An In atom (bonded to 4 O and 1 H; to 5 O without the defect; 1.90 Å from the defect) at an O vacancy holding two H (charge +2; as one H on metal and a hydroxyl; the missing O was bonded to 2 In and 2 Zn; nearest metals Zn at 1.8 Å, In at 2.1 Å, In at 2.4 Å, Zn at 3.0 Å and Ga at 3.4 Å) in amorphous phase of In-Ga-Zn-O with 1:1:2 cation stoichiometry was studied in r²SCAN (remark: not checked against measurements; a learned potential made the glass; without the cell's charged background, about 0.2 eV higher per unit of positive charge; with the core hole its sign may differ), where its initial-state In 1s binding-energy shift (relative to its element's mean in the defect-free film) equals 0.75 eV and its initial-state In 1s binding-energy shift (relative to the same atom without the defect) equals 0.41 eV.
Within r²SCAN, an In atom (bonded to 6 O; 3.44 Å from the defect) at interstitial H (charge +1; as a hydroxyl; nearest metals In at 2.5 Å, Ga at 2.6 Å, Ga at 2.7 Å, Zn at 2.7 Å and In at 3.0 Å) in amorphous InGaZnO4 (remark: not checked against measurements; a learned potential made the glass; without the cell's charged background, about 0.2 eV higher per unit of positive charge; with the core hole its sign may differ) is found to have an initial-state In 1s binding-energy shift (relative to its element's mean in the defect-free film) of -0.09 eV and an initial-state In 1s binding-energy shift (relative to the same atom without the defect) of 0.09 eV.
Within r²SCAN, an In atom (bonded to 4 O; 3.65 Å from the defect) at an O vacancy (charge +2; the missing O was bonded to 1 Ga and 3 Zn; nearest metals Ga at 1.8 Å, Zn at 2.0 Å, Zn at 2.2 Å, Zn at 2.7 Å and In at 3.6 Å) in amorphous phase of In-Ga-Zn-O with 2:1:2 cation stoichiometry (remark: not checked against measurements; a learned potential made the glass; without the cell's charged background, about 0.2 eV higher per unit of positive charge; with the core hole its sign may differ) is found to have an initial-state In 1s binding-energy shift (relative to its element's mean in the defect-free film) of 0.37 eV and an initial-state In 1s binding-energy shift (relative to the same atom without the defect) of 0.29 eV.
Within r²SCAN, an In atom (bonded to 6 O; 3.35 Å from the defect) at an O vacancy (charge +2; the missing O was bonded to 2 In and 1 Zn; nearest metals In at 2.1 Å, Zn at 2.2 Å, In at 2.6 Å, In at 3.3 Å and In at 3.4 Å) in amorphous phase of In-Ga-Zn-O with 10:1:1 cation stoichiometry (remark: not checked against measurements; a learned potential made the glass; without the cell's charged background, about 0.2 eV higher per unit of positive charge; with the core hole its sign may differ) is found to have an initial-state In 1s binding-energy shift (relative to its element's mean in the defect-free film) of -0.20 eV and an initial-state In 1s binding-energy shift (relative to the same atom without the defect) of 0.13 eV.
An In atom (neighbours O at 2.04, 2.08, 2.19, 2.19 and 2.33 Å; nearest metal In at 3.17 Å; 2.91 Å from the defect) at interstitial H (charge +1; as a hydroxyl; nearest metals In at 2.6 Å, In at 2.8 Å, In at 2.9 Å, In at 3.2 Å and In at 3.3 Å) in glassy In2O3 was studied in r²SCAN (remark: not checked against measurements; a learned potential made the glass; without the cell's charged background, about 0.2 eV higher per unit of positive charge; with the core hole its sign may differ), where its initial-state In 1s binding-energy shift (relative to its element's mean in the defect-free film) equals 0.07 eV and its initial-state In 1s binding-energy shift (relative to the same atom without the defect) equals 0.31 eV.
Within r²SCAN, an In atom (bonded to 4 O; 3.80 Å from the defect) at an O vacancy (charge 0; the missing O was bonded to 3 In; nearest metals In at 1.3 Å, In at 1.9 Å, In at 2.6 Å, In at 3.6 Å and Zn at 3.8 Å) in amorphous In-Ga-Zn oxide (In:Ga:Zn = 3:1:2) (remark: not checked against measurements; a learned potential made the glass; with the core hole its sign may differ) is found to have an initial-state In 1s binding-energy shift (relative to its element's mean in the defect-free film) of 0.12 eV and an initial-state In 1s binding-energy shift (relative to the same atom without the defect) of 0.04 eV.
An In atom (bonded to 5 O and 1 H; to 6 O without the defect; 2.24 Å from the defect) at an O vacancy holding two H (charge +2; as one H on metal and a hydroxyl; the missing O was bonded to 3 In and 1 Zn; nearest metals Zn at 1.9 Å, In at 2.2 Å, In at 2.2 Å, In at 2.7 Å and Zn at 3.3 Å) in amorphous In-Zn oxide (In:Zn = 1:1) was studied in r²SCAN (remark: not checked against measurements; a learned potential made the glass; the structure isn't a minimum in HSE06; without the cell's charged background, about 0.2 eV higher per unit of positive charge; with the core hole its sign may differ), where its initial-state In 1s binding-energy shift (relative to its element's mean in the defect-free film) equals -0.03 eV and its initial-state In 1s binding-energy shift (relative to the same atom without the defect) equals 0.41 eV.
Within r²SCAN, an In atom (bonded to 5 O; 3.31 Å from the defect) at an O vacancy holding one H (charge -1; as H on metal; the missing O was bonded to 3 In and 1 Zn; nearest metals Ga at 1.7 Å, In at 1.7 Å, In at 2.5 Å, In at 2.9 Å and Zn at 3.2 Å) in amorphous phase of In-Ga-Zn-O with 4:1:1 cation stoichiometry (remark: not checked against measurements; a learned potential made the glass; metals trap two of the electrons, and in HSE06 such forms are almost never as stable as charge +1; without the cell's charged background, about 0.2 eV higher per unit of positive charge; with the core hole its sign may differ) is found to have an initial-state In 1s binding-energy shift (relative to its element's mean in the defect-free film) of -0.39 eV and an initial-state In 1s binding-energy shift (relative to the same atom without the defect) of -0.05 eV.
Within r²SCAN, an In atom (bonded to 6 O; 3.93 Å from the defect) at an O vacancy (charge +2; the missing O was bonded to 1 In and 2 Ga; nearest metals Ga at 2.1 Å, In at 2.3 Å, Ga at 2.8 Å, In at 3.4 Å and Ga at 3.4 Å) in amorphous In-Ga oxide (In:Ga = 3:1) (remark: not checked against measurements; a learned potential made the glass; includes a lasting rearrangement of the glass; without the cell's charged background, about 0.2 eV higher per unit of positive charge; with the core hole its sign may differ) is found to have an initial-state In 1s binding-energy shift (relative to its element's mean in the defect-free film) of 0.23 eV and an initial-state In 1s binding-energy shift (relative to the same atom without the defect) of 0.03 eV.
An In atom (bonded to 6 O; 3.61 Å from the defect) at interstitial H (charge +1; as a hydroxyl; nearest metals In at 2.4 Å, In at 2.5 Å, In at 2.6 Å, In at 2.8 Å and In at 3.3 Å) in amorphous In-Zn oxide (In:Zn = 5:1) was studied in r²SCAN (remark: not checked against measurements; a learned potential made the glass; without the cell's charged background, about 0.2 eV higher per unit of positive charge; with the core hole its sign may differ), where its initial-state In 1s binding-energy shift (relative to its element's mean in the defect-free film) equals 0.01 eV and its initial-state In 1s binding-energy shift (relative to the same atom without the defect) equals 0.03 eV.
Within r²SCAN, an In atom (bonded to 6 O; 3.88 Å from the defect) at an O vacancy (charge +2; the missing O was bonded to 2 In, 1 Ga and 1 Zn; nearest metals Zn at 2.1 Å, In at 2.4 Å, Ga at 2.5 Å, In at 2.7 Å and Zn at 3.3 Å) in amorphous phase of In-Ga-Zn-O with 3:1:1 cation stoichiometry (remark: not checked against measurements; a learned potential made the glass; includes a lasting rearrangement of the glass; without the cell's charged background, about 0.2 eV higher per unit of positive charge; with the core hole its sign may differ) is found to have an initial-state In 1s binding-energy shift (relative to its element's mean in the defect-free film) of 0.07 eV and an initial-state In 1s binding-energy shift (relative to the same atom without the defect) of 0.14 eV.
An In atom (bonded to 6 O; 3.35 Å from the defect) at interstitial H (charge -1; as H on metal; nearest metals Ga at 1.8 Å, In at 1.8 Å, In at 2.9 Å, Ga at 3.0 Å and Ga at 3.3 Å) in amorphous indium gallium oxide with an atomic In:Ga ratio of 2:1 was studied in r²SCAN (remark: not checked against measurements; a learned potential made the glass; usually not the lowest form at this charge; without the cell's charged background, about 0.2 eV higher per unit of positive charge; with the core hole its sign may differ), where its initial-state In 1s binding-energy shift (relative to its element's mean in the defect-free film) equals -0.02 eV and its initial-state In 1s binding-energy shift (relative to the same atom without the defect) equals -0.15 eV.
An In atom (bonded to 5 O; 3.83 Å from the defect) at an O vacancy (charge +2; the missing O was bonded to 2 In and 1 Ga; nearest metals In at 2.2 Å, Ga at 2.7 Å, Zn at 2.7 Å, In at 2.7 Å and Zn at 3.0 Å) in amorphous phase of In-Ga-Zn-O with 2:1:1 cation stoichiometry was studied in r²SCAN (remark: not checked against measurements; a learned potential made the glass; without the cell's charged background, about 0.2 eV higher per unit of positive charge; with the core hole its sign may differ), where its initial-state In 1s binding-energy shift (relative to its element's mean in the defect-free film) equals 0.15 eV and its initial-state In 1s binding-energy shift (relative to the same atom without the defect) equals 0.05 eV.
An In atom (bonded to 6 O; 3.75 Å from the defect) at an O vacancy (charge +2; the missing O was bonded to 1 In, 2 Ga and 1 Zn; nearest metals In at 2.2 Å, Ga at 2.2 Å, Ga at 2.4 Å, Zn at 3.1 Å and Ga at 3.2 Å) in amorphous phase of In-Ga-Zn-O with 4:2:3 cation stoichiometry was studied in r²SCAN (remark: not checked against measurements; a learned potential made the glass; the structure isn't a minimum in HSE06; without the cell's charged background, about 0.2 eV higher per unit of positive charge; with the core hole its sign may differ), where its initial-state In 1s binding-energy shift (relative to its element's mean in the defect-free film) equals 0.05 eV and its initial-state In 1s binding-energy shift (relative to the same atom without the defect) equals 0.24 eV.
Within r²SCAN, an In atom (bonded to 7 O; to 6 O without the defect; 3.15 Å from the defect) at an O vacancy holding one H (charge +1; as H on metal; the missing O was bonded to 2 In and 2 Ga; nearest metals In at 2.2 Å, Ga at 2.4 Å, Ga at 2.4 Å, In at 2.8 Å and Ga at 3.4 Å) in amorphous In-Ga oxide (In:Ga = 1:1) (remark: not checked against measurements; a learned potential made the glass; without the cell's charged background, about 0.2 eV higher per unit of positive charge; with the core hole its sign may differ) is found to have an initial-state In 1s binding-energy shift (relative to its element's mean in the defect-free film) of 0.38 eV and an initial-state In 1s binding-energy shift (relative to the same atom without the defect) of 0.16 eV.
Within r²SCAN, an In atom (bonded to 5 O; to 6 O without the defect; 3.48 Å from the defect) at interstitial H (charge -1; as H on metal; nearest metals In at 1.8 Å, Zn at 1.9 Å, In at 2.3 Å, Ga at 2.5 Å and Zn at 3.4 Å) in amorphous phase of In-Ga-Zn-O with 5:1:3 cation stoichiometry (remark: not checked against measurements; a learned potential made the glass; usually not the lowest form at this charge; without the cell's charged background, about 0.2 eV higher per unit of positive charge; with the core hole its sign may differ) is found to have an initial-state In 1s binding-energy shift (relative to its element's mean in the defect-free film) of -0.33 eV and an initial-state In 1s binding-energy shift (relative to the same atom without the defect) of 0.09 eV.
An In atom (bonded to 6 O; 2.68 Å from the defect) at interstitial H (charge +1; as a hydroxyl; nearest metals Ga at 2.4 Å, In at 2.5 Å, Ga at 2.6 Å, In at 2.7 Å and Ga at 2.8 Å) in amorphous In-Ga oxide (In:Ga = 1:2) was studied in r²SCAN (remark: not checked against measurements; a learned potential made the glass; without the cell's charged background, about 0.2 eV higher per unit of positive charge; with the core hole its sign may differ), where its initial-state In 1s binding-energy shift (relative to its element's mean in the defect-free film) equals -0.42 eV and its initial-state In 1s binding-energy shift (relative to the same atom without the defect) equals 0.17 eV.
Within r²SCAN, an In atom (bonded to 5 O; 3.18 Å from the defect) at interstitial H (charge +1; as a hydroxyl; nearest metals In at 2.5 Å, In at 2.7 Å, Ga at 3.0 Å, In at 3.2 Å and In at 3.3 Å) in amorphous In-Ga-Zn oxide (In:Ga:Zn = 1:4:1) (remark: not checked against measurements; a learned potential made the glass; without the cell's charged background, about 0.2 eV higher per unit of positive charge; with the core hole its sign may differ) is found to have an initial-state In 1s binding-energy shift (relative to its element's mean in the defect-free film) of 0.42 eV and an initial-state In 1s binding-energy shift (relative to the same atom without the defect) of 0.06 eV.
Within r²SCAN, an In atom (bonded to 5 O; 3.20 Å from the defect) at interstitial H (charge -1; as a hydroxyl; nearest metals Ga at 2.4 Å, In at 2.6 Å, In at 2.7 Å, In at 3.2 Å and In at 3.2 Å) in amorphous In-Ga-Zn oxide (In:Ga:Zn = 2:2:1) (remark: not checked against measurements; a learned potential made the glass; metals trap two of the electrons, and in HSE06 such forms are almost never as stable as charge +1; includes a lasting rearrangement of the glass; without the cell's charged background, about 0.2 eV higher per unit of positive charge; with the core hole its sign may differ) is found to have an initial-state In 1s binding-energy shift (relative to its element's mean in the defect-free film) of 0.26 eV and an initial-state In 1s binding-energy shift (relative to the same atom without the defect) of -0.04 eV.
Within r²SCAN, an In atom (bonded to 4 O; to 5 O without the defect; 2.71 Å from the defect) at an O vacancy holding one H (charge +1; as H on metal; the missing O was bonded to 2 In, 1 Ga and 1 Zn; nearest metals Ga at 1.9 Å, Zn at 2.5 Å, In at 2.7 Å, In at 3.1 Å and In at 3.6 Å) in amorphous phase of In-Ga-Zn-O with 3:2:1 cation stoichiometry (remark: not checked against measurements; a learned potential made the glass; without the cell's charged background, about 0.2 eV higher per unit of positive charge; with the core hole its sign may differ) is found to have an initial-state In 1s binding-energy shift (relative to its element's mean in the defect-free film) of 0.58 eV and an initial-state In 1s binding-energy shift (relative to the same atom without the defect) of 0.23 eV.
Within r²SCAN, an In atom (bonded to 5 O; 3.34 Å from the defect) at an O vacancy holding one H (charge +1; as H on metal; the missing O was bonded to 2 In and 1 Ga; nearest metals Ga at 1.7 Å, In at 2.1 Å, In at 3.3 Å, In at 3.5 Å and Ga at 3.6 Å) in amorphous phase of In-Ga-Zn-O with 2:3:1 cation stoichiometry (remark: not checked against measurements; a learned potential made the glass; without the cell's charged background, about 0.2 eV higher per unit of positive charge; with the core hole its sign may differ) is found to have an initial-state In 1s binding-energy shift (relative to its element's mean in the defect-free film) of 0.23 eV and an initial-state In 1s binding-energy shift (relative to the same atom without the defect) of 0.07 eV.
Within r²SCAN, an In atom (bonded to 5 O; 3.70 Å from the defect) at an O vacancy holding one H (charge +1; as H on metal; the missing O was bonded to 1 In, 2 Ga and 1 Zn; nearest metals Ga at 1.8 Å, Ga at 2.1 Å, In at 2.2 Å, Zn at 2.4 Å and Zn at 3.6 Å) in amorphous In-Ga-Zn oxide (In:Ga:Zn = 1:2:1) (remark: not checked against measurements; a learned potential made the glass; without the cell's charged background, about 0.2 eV higher per unit of positive charge; with the core hole its sign may differ) is found to have an initial-state In 1s binding-energy shift (relative to its element's mean in the defect-free film) of 0.04 eV and an initial-state In 1s binding-energy shift (relative to the same atom without the defect) of 0.00 eV.